First-principles data

Task: estimate the LC-ωPBE-D3(BJ)/SMD//B3LYP-D4 result for the Si–Ge oxidation reaction between HO2⁻ and the Si(GeH3)(OH)2–GeH3 molecular cluster model of SiGe in aqueous solution (1 M etchant, +2 explicit H2O, multi-step oxidation) (remark: this method missed its lab check; rough, as its top isn't a saddle; ωB97M-V's barriers for Ge and SiGe are far above those from measured etch rates).
Answer: ΔG‡ at 25 °C (maximum rise in G from the reactants or any prior minimum) 40.8 kJ/mol and decadic logarithm of the Eyring–Polanyi rate per bond in s⁻¹ at 25 °C with etchant at 1 mol dm⁻³ 5.6

Task: estimate the r2SCAN-D4/SMD//B3LYP-D4 result for aqueous Si–Si hydrolysis of the silicon model cluster SiH2(SiH3)–SiH3 (competing direct path, no adduct formed, not the lowest path found, 4 extra explicit waters, pure water) (remark: this method missed its lab check).
Answer: ΔG‡ at 25 °C (maximum rise in G from the reactants or any prior minimum) 118.0 kJ/mol

Q: What does r2SCAN-D4/SMD//B3LYP-D4 give for Si(GeH3)3-H + NH2O⁻ (aqueous Si-H cleavage, SiGe cluster model) (3 additional explicit H₂O, etchant at 1 mol L⁻¹, associative reaction path) (remark: this method missed its lab check)?
A: The ΔG‡ at 25 °C (maximum rise in G from the reactants or any prior minimum) is 67.4 kJ/mol and the decadic logarithm of the Eyring–Polanyi rate per bond in s⁻¹ at 25 °C with etchant at 1 mol dm⁻³ is 1.0.

Task: estimate the LC-ωPBE-D3(BJ)/SMD//B3LYP-D4 result for the rupture of the silicon–silicon bond in a SiH(OH)2-SiH3 cluster representing silicon by HF together with H3O⁺ in aqueous medium (1 M pre-complexed etchant, +3 explicit H2O, associative route) (remark: this method missed its lab check).
Answer: ΔG‡ at 25 °C (maximum rise in G from the reactants or any prior minimum) 120.5 kJ/mol and common logarithm of the transition-state theory (TST) rate per bond per second with 1 molar pre-associated etchant at 25 °C -8.3

Task: estimate the DLPNO-CCSD(T)/CBS//B3LYP-D4 plus ωB97M-V/SMD solvation result for the combined attack of HF and H3O⁺ on a GeH3-SiH3 cluster representing SiGe with Ge–Si bond rupture in aqueous medium (1 M pre-complexed etchant, +3 explicit H2O, direct reaction, no adduct formed) (remark: this method missed its lab check; ωB97M-V's barriers for Ge and SiGe are far above those from measured etch rates).
Answer: ΔG‡ at 25 °C (maximum rise in G from the reactants or any prior minimum) 206.1 kJ/mol and common logarithm of the transition-state theory (TST) rate per bond per second with 1 molar pre-associated etchant at 25 °C -23.3

Task: estimate the r2SCAN-D4/SMD//B3LYP-D4 result for the aqueous cleavage of the In-N bond of InF2(H2O)-NHIn(OH)2(H2O) (a cluster model of InN) by HF2⁻ (3 further explicit waters, etchant at 1 mol/L, a path on which the metal first binds the new group) (remark: this method missed its lab check; the metal has fewer neighbors than in many solids, so may react far more easily than its film; the metal may hold too few waters; ωB97M-V's barriers on metals are below measured ones; forms with a further bridge, which can be much lower, were left out).
Answer: Δ‡G at 25 °C (greatest increase from the reactants or any preceding local minimum, counting those off the path) 68.6 kJ/mol and decadic logarithm of the Eyring–Polanyi rate per bond in s⁻¹ at 25 °C with etchant at 1 mol dm⁻³ 0.8

Task: estimate the PBE0-D3(BJ)/SMD//B3LYP-D4 result for acid hydrolysis of the In–N bond in the InN cluster model In(OH)2(H2O)-NHIn(OH)2(H2O) by aqueous H3O⁺ (with 3 extra water molecules treated explicitly, 1 mol L⁻¹ etchant, via hydrolysis) (remark: this method missed its lab check; the metal has fewer neighbors than in many solids, so may react far more easily than its film; the metal may hold too few waters; ωB97M-V's barriers on metals are below measured ones; forms with a further bridge, which can be much lower, were left out).
Answer: ΔG‡ at 25 °C (maximum rise in G from the reactants or any prior minimum) 82.3 kJ/mol and decadic logarithm of the Eyring–Polanyi rate per bond in s⁻¹ at 25 °C with etchant at 1 mol dm⁻³ -1.6

Q: What does ωB97M-V/SMD//B3LYP-D4 give for neutral aqueous hydrolysis of Ge(SiH3)(OH)2–SiH3 (a cluster mimicking SiGe) at the Ge–Si bond (adduct-free direct route in pure H₂O, 6 explicit waters in addition to the reactants) (remark: this method missed its lab check; ωB97M-V's barriers for Ge and SiGe are far above those from measured etch rates)?
A: The ΔG‡ at 25 °C (maximum rise in G from the reactants or any prior minimum) is 151.5 kJ/mol and the common logarithm of the transition-state theory (TST) rate per bond per second in pure water at 25 °C is -13.7.

Q: What does r2SCAN-D4/SMD//B3LYP-D4 give for the aqueous cleavage of the Al-N bond of AlCl2(H2O)-NHAl(OH)2(H2O) (a cluster model of AlN) by H2O2 (keeping its O-O bond) (3 extra explicit H2O, [etchant] = 1 M, incoming ligand coordinates to the metal first) (remark: this method missed its lab check; the metal has fewer neighbors than in many solids, so may react far more easily than its film; the metal may hold too few waters; ωB97M-V's barriers on metals are below measured ones; forms with a further bridge, which can be much lower, were left out)?
A: The ΔG‡ at 25 °C (maximum rise in G from the reactants or any prior minimum) is 76.4 kJ/mol and the decadic logarithm of the Eyring–Polanyi rate per bond in s⁻¹ at 25 °C with etchant at 1 mol dm⁻³ is -0.6.

Q: What does PBE0-D3(BJ)/SMD//B3LYP-D4 give for the cleavage of the Sn–O bond by HF in water for the Sn(OH)F2-OSn(OH)3 cluster model of SnO2 (1 M etchant, 3 extra explicit solvent waters, competing path to the lowest found, bond from metal to incoming group forms first) (remark: this method missed its lab check; the metal has fewer neighbors than in many solids, so may react far more easily than its film; the metal may hold too few waters; ωB97M-V's barriers on metals are below measured ones; forms with a further bridge, which can be much lower, were left out)?
A: The ΔG‡ at 25 °C (maximum rise in G from the reactants or any prior minimum) is 59.5 kJ/mol.

Q: What does LC-ωPBE-D3(BJ)/SMD//B3LYP-D4 give for the aqueous cleavage of the Si-C bond of Si(OH)F2-CH2SiH3 (a cluster model of SiC or SiCO) by HF with H3O⁺ (1 M pre-complexed etchant, +3 explicit H2O, associative route) (remark: this method missed its lab check)?
A: The ΔG‡ at 25 °C (maximum rise in G from the reactants or any prior minimum) is 150.2 kJ/mol and the common logarithm of the transition-state theory (TST) rate per bond per second with 1 molar pre-associated etchant at 25 °C is -13.5.

Task: estimate the PBE0-D3(BJ)/SMD//B3LYP-D4 result for the oxidation of the Si–H bond of Si(OH)3-H in aqueous H2O2/NH3 solution (3 additional explicit water molecules, 1 M preassociated etchant, stepwise oxidation) (remark: this method missed its lab check).
Answer: ΔG‡ at 25 °C (maximum rise in G from the reactants or any prior minimum) 68.0 kJ/mol and common logarithm of the transition-state theory (TST) rate per bond per second with 1 molar pre-associated etchant at 25 °C 0.9

Task: estimate the r2SCAN-D4/SMD//B3LYP-D4 result for the wet-etch reaction in which aqueous HF2⁻ breaks the Si-Si bond of silicon modeled as a Si(SiH3)F2-SiH3 cluster (with 1 additional explicit H₂O, etchant 1 mol/L, alternative associative mechanism, not the lowest-barrier path found) (remark: this method missed its lab check; rough, as a constrained structure stands in for a saddle; with so few waters the barrier may be far off).
Answer: ΔG‡ at 25 °C (maximum rise in G from the reactants or any prior minimum) 49.9 kJ/mol

Task: estimate the ωB97M-V/C-PCM//B3LYP-D4 result for the aqueous cleavage of the Si-N bond of SiCl(OH)2-NHSiH3 (a cluster model of nitride with leftover Cl) by water (helped by NH3) (3 additional explicit H₂O, etchant at 1 mol L⁻¹, associative reaction path) (remark: this method missed its lab check; ωB97M-V's Si-N barriers are far below those from measured etch rates).
Answer: ΔG‡ at 25 °C (maximum rise in G from the reactants or any prior minimum) 65.4 kJ/mol and decadic logarithm of the Eyring–Polanyi rate per bond in s⁻¹ at 25 °C with etchant at 1 mol dm⁻³ 1.3

Q: What does LC-ωPBE-D3(BJ)/SMD//B3LYP-D4 give for Si–N bond cleavage in Si(NH2)3-N(SiH3)2 (a silicon nitride cluster model) by OH⁻ with N(CH3)4⁺ in aqueous solution (1 M pre-complexed etchant, +3 explicit H2O, associative route) (remark: this method missed its lab check; ωB97M-V's Si-N barriers are far below those from measured etch rates)?
A: The ΔG‡ at 25 °C (maximum rise in G from the reactants or any prior minimum) is 57.0 kJ/mol and the common logarithm of the transition-state theory (TST) rate per bond per second with 1 molar pre-associated etchant at 25 °C is 2.8.

Task: estimate the ωB97M-V/SMD//B3LYP-D4 result for the aqueous oxidation of the Si-H bond of SiH(GeH3)2-H (a cluster model of SiGe) by H2O2 with F⁻ (3 further explicit waters, etchant at 1 mol/L, its parts already together, multistep oxidation) (remark: this method missed its lab check).
Answer: ΔG‡ at 25 °C (maximum rise in G from the reactants or any prior minimum) 132.0 kJ/mol and common logarithm of the transition-state theory (TST) rate per bond per second with 1 molar pre-associated etchant at 25 °C -10.3

Q: What does ωB97M-V/C-PCM//B3LYP-D4 give for acid hydrolysis of the Sc–O bond in the Sc2O3 cluster model Sc(OH)F(H2O)-OSc(OH)2(H2O) by aqueous H3O⁺ (with 3 extra water molecules treated explicitly, 1 mol L⁻¹ etchant, via hydrolysis) (remark: this method missed its lab check; the metal has fewer neighbors than in many solids, so may react far more easily than its film; the metal may hold too few waters; ωB97M-V's barriers on metals are below measured ones; forms with a further bridge, which can be much lower, were left out)?
A: The ΔG‡ at 25 °C (maximum rise in G from the reactants or any prior minimum) is 47.3 kJ/mol and the decadic logarithm of the Eyring–Polanyi rate per bond in s⁻¹ at 25 °C with etchant at 1 mol dm⁻³ is 4.5.

Task: estimate the LC-ωPBE-D3(BJ)/SMD//B3LYP-D4 result for the aqueous cleavage of the P-O bond of PO(OH)2-OPO(OH)2 (a cluster model of phosphosilicate glass) by F⁻ (3 additional explicit H₂O, etchant at 1 mol L⁻¹, associative reaction path) (remark: this method missed its lab check).
Answer: ΔG‡ at 25 °C (maximum rise in G from the reactants or any prior minimum) 93.1 kJ/mol and decadic logarithm of the Eyring–Polanyi rate per bond in s⁻¹ at 25 °C with etchant at 1 mol dm⁻³ -3.5

Task: estimate the ωB97M-V/SMD//B3LYP-D4 result for the wet-etch cleavage of the Si–O linkage of the Si cluster SiH(SiH3)2–OH by water in aqueous medium (3 additional explicit water molecules, pure water, associative pathway, not the lowest one found) (remark: this method missed its lab check).
Answer: ΔG‡ at 25 °C (maximum rise in G from the reactants or any prior minimum) 95.8 kJ/mol

Task: estimate the LC-ωPBE-D3(BJ)/SMD//B3LYP-D4 result for the aqueous oxidation of the Si-H bond of Si-H at a corner of a ten-atom cage cut from silicon and capped with H, as on a (111) face (a cluster model of silicon) by H2O2 with HF (3 additional explicit water molecules, 1 M preassociated etchant, single-step oxidation) (remark: this method missed its lab check).
Answer: ΔG‡ at 25 °C (maximum rise in G from the reactants or any prior minimum) 166.7 kJ/mol and common logarithm of the transition-state theory (TST) rate per bond per second with 1 molar pre-associated etchant at 25 °C -16.4

Task: estimate the PBE0-D3(BJ)/SMD//B3LYP-D4 result for oxidation in aqueous solution of the Si-Si bond in SiF2-Si on an edge of a ten-silicon-atom cage capped with H, mimicking a (100) face, by H2O2 together with F⁻ ions (cluster + 3 explicit waters, 1 mol dm⁻³ etchant as a preassociated complex, competing non-lowest path, multistep oxidation) (remark: this method missed its lab check; the vibrations don't confirm a saddle).
Answer: ΔG‡ at 25 °C (maximum rise in G from the reactants or any prior minimum) 49.0 kJ/mol

Task: estimate the ωB97M-V/SMD//B3LYP-D4 result for NH3-mediated hydrolytic rupture of the Si-H bond in Si(OSiH3)(SiH3)2-H (aq), a cluster model of the native oxide on Si (3 additional explicit H₂O, etchant at 1 mol L⁻¹, associative reaction path) (remark: this method missed its lab check).
Answer: ΔG‡ at 25 °C (maximum rise in G from the reactants or any prior minimum) 67.4 kJ/mol, decadic logarithm of the Eyring–Polanyi rate per bond in s⁻¹ at 25 °C with etchant at 1 mol dm⁻³ 1.0 and per-bond log_10(k_TST/L mol⁻¹ s⁻¹) at 25 °C in the dilute limit 1.0

Q: What does r2SCAN-D4/SMD//B3LYP-D4 give for the rupture of the Si–N linkage of Si(NHSiH3)2(NH2)–NH2 (a molecular model of silicon nitride) by H3PO4 and H3O⁺ acting together in water (1 M pre-complexed etchant, +3 explicit H2O, associative route) (remark: this method missed its lab check; ωB97M-V's Si-N barriers are far below those from measured etch rates)?
A: The ΔG‡ at 25 °C (maximum rise in G from the reactants or any prior minimum) is 26.4 kJ/mol and the common logarithm of the transition-state theory (TST) rate per bond per second with 1 molar pre-associated etchant at 25 °C is 8.2.

Q: What does ωB97M-V/SMD//B3LYP-D4 give for the Br2-induced oxidation in water of the Ga–Sb linkage in a Ga(OH)2(H2O)–SbH2 cluster representing GaSb (explicit solvation by 3 further H2O, 1 mol/L etchant, a pathway other than the lowest identified, oxidation proceeding in one step) (remark: this method missed its lab check; the metal has fewer neighbors than in many solids, so may react far more easily than its film; the metal may hold too few waters; ωB97M-V's barriers on metals are below measured ones)?
A: The ΔG‡ at 25 °C (maximum rise in G from the reactants or any prior minimum) is 33.8 kJ/mol.